DFT results

According to TASK on r2SCAN geometries, Zn2SnO4 (P4122) doped with 3.1×10^21 cm^-3 Ge on Sn sites (25% substitution) (periodic array of neutral dopants, at the undoped r2SCAN lattice, no spin-orbit coupling) (remark: not checked against measurements) has a ratio of free-carrier concentration in the host bands to dopant concentration of 0.00.